First-principles data

hexagonal cesium manganese fluoride (space group P6_3/mmc) by r2SCAN+U → electron density-of-states effective mass 0.47 mₑ, conduction-band effective DOS at 300 K 8e+18 cm⁻³, separation between the lowest conduction band and the next one of the same spin 0.57 eV, density-of-states mass md* for holes 37 mₑ, effective valence band density of states (300 K) 5.6e+21 cm⁻³, energy offset ΔE to the next same-spin valence band 0.00 eV